{"compound": "HfO8Ti2Zr", "space_group": "Pmmm, orthorhombic", "system": "(001) biaxial strain, ε∥ = +2%, ε⊥ = 0", "method": "PBE", "hole effective mass mh* harmonically averaged over directions [m0]": 2.491, "strain energy Es [meV atom⁻¹]": 15.86, "average in-plane stress (tensile positive) [GPa]": 10.20}
{"compound": "montroydite (HgO)", "space_group": "Pnma", "system": "+2.25% shear strain between [001] and [100]", "method": "PBE+D3(BJ)", "hole effective mass mh* harmonically averaged over directions [m0]": 1.280, "strain energy Es [meV atom⁻¹]": 0.214, "shear stress σs [GPa]": 0.183}
{"compound": "2H-CuScO2", "space_group": "P63/mmc", "method": "PBE", "remark": "doubtful", "hole effective mass mh* harmonically averaged over directions [m0]": 2.186}
{"compound": "Al2O6Te", "space_group": "Cmmm, orthorhombic", "method": "PBEsol+D3", "hole effective mass mh* harmonically averaged over directions [m0]": 2.490}
{"compound": "defect chalcopyrite CdAl2Te4", "space_group": "I-4", "system": "+3% biaxial strain in the (001) plane, other dimensions held", "method": "LDA", "hole effective mass mh* harmonically averaged over directions [m0]": 0.295, "strain energy Es [meV atom⁻¹]": 10.85, "average in-plane stress (tensile positive) [GPa]": 1.838}
{"compound": "Bi2O3", "space_group": "Fd-3m", "method": "LDA", "hole effective mass mh* harmonically averaged over directions [m0]": 2.554}
{"compound": "O6SnTe2", "space_group": "P2_1/c, monoclinic", "method": "PW91", "remark": "doubtful", "hole effective mass mh* harmonically averaged over directions [m0]": 2.890}
{"compound": "PbSSeZn", "space_group": "P3m1, trigonal", "method": "AM05", "remark": "doubtful", "hole effective mass mh* harmonically averaged over directions [m0]": 0.722}